Computed values

| compound | space group | functional | result |
|---|---|---|---|
| Cr2Rh3Ir3 | P-6m2, No. 187 | r²SCAN | states at Fermi level with spin-orbit coupling 0.89 per eV per atom; cohesive energy with spin-orbit coupling 5.42 eV/atom |
| YNiIrSi2 | I-4m2, No. 119 | r²SCAN | states at Fermi level with spin-orbit coupling 0.36 per eV per atom; cohesive energy with spin-orbit coupling 5.85 eV/atom |
| CaMgAu5 | I-4m2 | r²SCAN | states at Fermi level with spin-orbit coupling 0.32 per eV per atom |
| Cr2HfS4 | C2/m | r²SCAN | states at Fermi level with spin-orbit coupling 0.41 per eV per atom; cohesive energy with spin-orbit coupling 4.75 eV/atom |
| Cu3Pt3S8 | R-3m, No. 166 | r²SCAN | states at Fermi level with spin-orbit coupling 0.21 per eV per atom; cohesive energy with spin-orbit coupling 4.01 eV/atom |
| TaCoAs | P-62m, No. 189 | r²SCAN | states at Fermi level with spin-orbit coupling 0.70 per eV per atom |
| SrIr2In5 | Immm, No. 71 | r²SCAN | states at Fermi level with spin-orbit coupling 0.47 per eV per atom |
| MgHfPd | P4/nmm | r²SCAN | states at Fermi level with spin-orbit coupling 0.52 per eV per atom |
| Th2U2N7 | Fd-3m, No. 227 | r²SCAN | states at Fermi level with spin-orbit coupling 0.44 per eV per atom |
| Sc6PdAu5 | Cmmm, No. 65 | r²SCAN | states at Fermi level with spin-orbit coupling 0.66 per eV per atom |
| ThIrAl | P-62m, No. 189 | r²SCAN | states at Fermi level with spin-orbit coupling 0.52 per eV per atom |
| V5W4Rh | P4/mmm, No. 123 | r²SCAN | states at Fermi level with spin-orbit coupling 0.65 per eV per atom; cohesive energy with spin-orbit coupling 6.02 eV/atom |